V₂CrFe (P4/mmm, no. 123) by r2SCAN => 11 component of the elastic stiffness tensor in Voigt notation 282 GPa, 12 component of the elastic stiffness tensor in Voigt notation 42.7 GPa, 13 component of the elastic stiffness tensor in Voigt notation 38.1 GPa, 33 component of the elastic stiffness tensor in Voigt notation 299 GPa, 44 component of the elastic stiffness tensor in Voigt notation 83.4 GPa, 66 component of the elastic stiffness tensor in Voigt notation 78.2 GPa
BaUTeO₆ (P-31c, no. 163) by r2SCAN => E_above_hull 148 meV/atom, atomization energy per atom 5.49 eV per atom, crystallographic density Dx 6.20 g/cc, ΔHf (incl. SOC) -2.529 eV per atom
Ba₆PdSe₅ (C2/m, no. 12) by r²SCAN+rVV10 => number of electrons in occupied 5p states per Ba atom 6.0, barium 5p band centre (filled states only, valence band top at zero) -12.62 eV, number of electrons in occupied 4d states per Pd atom 9.8, palladium 4d band centre (filled states only, valence band top at zero) -1.11 eV, number of electrons in occupied 4p states per Se atom 5.5, selenium 4p band centre (filled states only, valence band top at zero) -1.56 eV
BaPdScTe₃ (P2₁/m, no. 11) by r²SCAN+rVV10 => bulk resistivity times mean free path along the axis where the product is largest 203 ×10⁻¹⁶ Ω m²
AuScSnSe₃ (Pnma, no. 62) by r²SCAN+rVV10 => E_f -0.97 eV per atom
MgPd₄Sb (C2/m, no. 12) by r2SCAN => bulk resistivity times mean free path along the axis where the product is largest 13.8 ×10⁻¹⁶ Ω m²
Y2Ni3IrP4 (P-4m2) by r2SCAN => theoretical band gap with SOC 0.00 eV
C₅H₉N₂O₈Yb (C222₁, no. 20) by r²SCAN+rVV10 => E_above_hull 122 meV/atom, atomization energy per atom 4.81 eV per atom, crystallographic density Dx 2.66 g/cc, ΔHf (incl. SOC) -1.048 eV per atom
PtAsS₄ (C2/m, no. 12) by r²SCAN+rVV10 => theoretical electronic band gap 0.00 eV
ZnGaSnSb₃ (Imm2, no. 44) by r²SCAN+rVV10 => mean Zn Bader volume 18.7 Å^3, mean Ga Bader volume 21.2 Å^3, mean Sn Bader volume 30.3 Å^3, mean Sb Bader volume 37.2 Å^3
Co2Ir (P6/mmm) by r2SCAN => D(EF) 0.61 per eV per atom
Rb₂GaAs₂ (P2₁/c, no. 14) by HSE06 => theoretical Eg^dir 1.76 eV, theoretical band gap with SOC 1.63 eV
NbRh₃In₂ (P4/mmm, no. 123) by r2SCAN => interband imaginary permittivity ε″ at 0.5 eV 43, interband imaginary permittivity ε″ at 0.75 eV 36, interband imaginary permittivity ε″ at 1 eV 36, interband imaginary permittivity ε″ at 1.25 eV 33, interband imaginary permittivity ε″ at 1.5 eV 25, interband imaginary permittivity ε″ at 2 eV 23
NbFeRhPt (Pmmm, no. 47) by r2SCAN => partial DOS of Nb 4d states at EF per eV and Nb atom 0.42, partial DOS of Fe 3d states at EF per eV and Fe atom 0.46, partial DOS of Rh 4d states at EF per eV and Rh atom 0.21, partial DOS of Pt 5d states at EF per eV and Pt atom 0.12
SmRe₂ (P6₃/mmc, no. 194) by r2SCAN => interband imaginary permittivity ε″ at 0.5 eV 93, interband imaginary permittivity ε″ at 0.75 eV 87, interband imaginary permittivity ε″ at 1 eV 58, interband imaginary permittivity ε″ at 1.25 eV 52, interband imaginary permittivity ε″ at 1.5 eV 39, interband imaginary permittivity ε″ at 2 eV 27
Au₄In₂Bi₃ (C2/m, no. 12) by r²SCAN+rVV10 => density of states at the Fermi level with spin-orbit coupling 0.42 per eV per atom
Pd8PtTe2 (C2/m) by r2SCAN => D(EF) 0.59 per eV per atom
Na2[B(OH)4]Cl (P4/nmm) by r²SCAN + spin-orbit coupling => valence-band spin splitting 0.00 meV, valence-band spin-splitting strength αv 0.00 eV Å, conduction-band spin splitting Δc 0.00 meV, spin-splitting coefficient α for conduction electrons 0.00 eV Å
Si(NH3)2F4·2NH3 (Cmce) by r²SCAN+rVV10 => 44 component of the elastic stiffness tensor in Voigt notation 5.2 GPa, 55 component of the elastic stiffness tensor in Voigt notation 4.1 GPa, 66 component of the elastic stiffness tensor in Voigt notation 7.8 GPa
La₂NiPt₄Sb₃ (P-4m2, no. 115) by r2SCAN => D(EF) 0.49 per eV per atom
NbV3Mo2 (P4/mmm) by r2SCAN => 11 component of the elastic stiffness tensor in Voigt notation 332 GPa, 12 component of the elastic stiffness tensor in Voigt notation 161 GPa, 13 component of the elastic stiffness tensor in Voigt notation 155 GPa, 33 component of the elastic stiffness tensor in Voigt notation 303 GPa, 44 component of the elastic stiffness tensor in Voigt notation 18.1 GPa, 66 component of the elastic stiffness tensor in Voigt notation 14.6 GPa
LaTa₂O₅N (P2₁, no. 4) by r²SCAN + spin-orbit coupling => valence-band spin splitting 0.00 meV, conduction-band spin splitting Δc 0.00 meV, spin-splitting coefficient α for conduction electrons 0.07 eV Å
Na₃NpV₂S₆ (C2/m, no. 12) by r2SCAN => mean Na Bader volume 9.0 Å^3, mean Np Bader volume 18.7 Å^3, mean V Bader volume 10.7 Å^3, mean S Bader volume 28.4 Å^3
AgMn₂SnSe₄ (I-42m, no. 121) by r²SCAN+rVV10 => volume 26.9 Å³ per atom